When a Ga atom (bonded to 4 O at 1.82 to 1.89 Å) (the 2nd highest in coupling of 3 such) in a-InGaZnO₄ cooled at a rate of 270 × 10¹² K/s (non-defective cell, melt-quench realization 6) is calculated with LAK on r2SCAN geometries (remark: such values missed their lab check; a learned potential made the glass), the ⁷¹Ga NMR quadrupolar coupling parameter C_Q is 18.5 MHz.
When a Ga atom (bonded to 4 O at 1.78 to 1.91 Å) in amorphous In-Ga-Zn oxide (In:Ga:Zn = 2:1:1) (defect-free, quenched sample 7) is calculated with r2SCAN with semicore states (remark: such values missed their lab check; a learned potential made the glass; the sign means little, as η is near 1), the ⁷¹Ga NMR quadrupolar coupling parameter C_Q is -18.6 MHz.
When a Ga atom (bonded to 5 O at 1.86 to 2.14 Å) in amorphous In-Ga-Zn-O (In:Ga:Zn = 4:2:3) (non-defective cell, melt-quench realization 2) is calculated with r2SCAN with semicore states (remark: such values missed their lab check; a learned potential made the glass), the ⁷¹Ga NMR quadrupolar coupling parameter C_Q is 32.4 MHz.
When a Ga atom (bonded to 4 O at 1.84 to 1.88 Å) in Ga-Zn-O in the amorphous phase (Ga:Zn at. ratio 5:1) (non-defective cell, melt-quench realization 2) is calculated with r2SCAN with semicore states (remark: such values missed their lab check; a learned potential made the glass; the sign means little, as η is near 1), the ⁷¹Ga NMR quadrupolar coupling parameter C_Q is 15.5 MHz.
We ran HSE06 on r2SCAN geometries on a Ga atom (bonded to 5 O; 3.04 Å from the defect) at an O vacancy holding two H (charge +2; as one H on metal and a hydroxyl; the missing O was bonded to 4 In; nearest metals In at 2.1 Å, In at 2.2 Å, In at 2.3 Å, In at 2.6 Å and In at 3.6 Å) in In-Ga-O in the amorphous phase (In:Ga at. ratio 2:1) (remark: such values missed their lab check; a learned potential made the glass) and found that its ⁷¹Ga NMR quadrupolar coupling parameter C_Q is 13.9 MHz.
When a Ga atom (bonded to 4 O; 2.58 Å from the defect) at interstitial H (charge +1; as a hydroxyl; nearest metals Zn at 2.2 Å, Zn at 2.4 Å, Zn at 2.4 Å, Ga at 2.6 Å and Zn at 2.8 Å) in amorphous In-Ga-Zn-O (In:Ga:Zn = 1:3:6) is calculated with HSE06 on r2SCAN geometries (remark: such values missed their lab check; a learned potential made the glass; includes a lasting rearrangement of the glass), the ⁷¹Ga NMR quadrupolar coupling parameter C_Q is -16.7 MHz.
When a Ga atom (bonded to 4 O at 1.79 to 1.90 Å) in amorphous In-Ga-Zn oxide (In:Ga:Zn = 1:3:2) (defect-free, quenched sample 5) is calculated with HSE06 on r2SCAN geometries (remark: such values missed their lab check; a learned potential made the glass), the ⁷¹Ga NMR quadrupolar coupling parameter C_Q is -23.5 MHz.
We ran LAK on r2SCAN geometries on a Ga atom (bonded to 5 O; 3.41 Å from the defect) at interstitial H (charge +1; as a hydroxyl; nearest metals Ga at 2.4 Å, Ga at 2.7 Å, In at 2.7 Å, Zn at 2.8 Å and Ga at 2.9 Å) in amorphous In-Ga-Zn oxide (In:Ga:Zn = 2:3:1) (remark: such values missed their lab check; a learned potential made the glass) and found that its ⁷¹Ga NMR quadrupolar coupling parameter C_Q is 17.8 MHz.